compound, symmetry, case, functional, remark, result
sodium barium arsenide Na4BaAs2, "R-3m, #166", +1% isotropic strain within the (10-10) plane, HSE06, -, lattice constant c 26.46 Å; density 3.281 g/cm³; mean distance to the nearest neighbour 3.024 Å; shortest distance from Ba to its first shell of neighbours 3.548 Å; longest distance from Ba to its first shell of neighbours 3.688 Å; strain normal to the (10-10) plane -0.530 %
Rb2SnSe2O8, "R-3m, #166", -, PBEsol, without LO-TO splitting, highest zone-center phonon 888 cm⁻¹